With r2SCAN+D3(BJ), we obtain for Ga₄Se₃S [Cm] an a-axis lattice constant of 16.06 angstrom, a lattice constant b of 3.711 angstrom, a unit-cell parameter c of 6.423 angstrom, a mass per unit volume of 4.796 g/cm3, a mean nearest-neighbour (NN) spacing of 2.405 angstrom and a β (conventional cell) of 97.56 degrees.

With PBE, we obtain for WPdGe [P6̄2m] an a-axis lattice constant of 6.329 angstrom, a unit-cell parameter c of 4.000 angstrom, a mass per unit volume of 13.03 g/cm3 and a mean nearest-neighbour (NN) spacing of 2.499 angstrom.